According to a learned potential, on a structure that the potential relaxed and DFT didn't, Na8GdGa6Ge5H8BCO24 in P2 has a V_MLIP (MLIP-relaxed geometry, not DFT-relaxed) of 14.60 A^3/atom, an E_f (MLIP energy and geometry, not DFT-relaxed) of -1.815 eV atom⁻¹ and a ΔE_MLIP vs. competing phases (MLIP-relaxed, not DFT-relaxed) of 97 meV atom⁻¹.

According to a learned potential, on a structure that the potential relaxed and DFT didn't, Sr₅HgP₂F in I4/mcm, #140 has a V_MLIP (MLIP-relaxed geometry, not DFT-relaxed) of 28.53 A^3/atom, an E_f (MLIP energy and geometry, not DFT-relaxed) of -1.478 eV atom⁻¹ and a ΔE_MLIP vs. competing phases (MLIP-relaxed, not DFT-relaxed) of 48 meV atom⁻¹.

According to a learned potential, on a structure that the potential relaxed and DFT didn't, LaY₃Sc₄N₈ in R3̄m, #166 has a V_MLIP (MLIP-relaxed geometry, not DFT-relaxed) of 13.36 A^3/atom, an E_f (MLIP energy and geometry, not DFT-relaxed) of -1.851 eV atom⁻¹ and a ΔE_MLIP vs. competing phases (MLIP-relaxed, not DFT-relaxed) of 118 meV atom⁻¹.

According to a learned potential, on a structure that the potential relaxed and DFT didn't, Na6Sr3Zr26N39 in P3 has a V_MLIP (MLIP-relaxed geometry, not DFT-relaxed) of 13.89 A^3/atom, an E_f (MLIP energy and geometry, not DFT-relaxed) of -1.527 eV atom⁻¹ and a ΔE_MLIP vs. competing phases (MLIP-relaxed, not DFT-relaxed) of 48 meV atom⁻¹.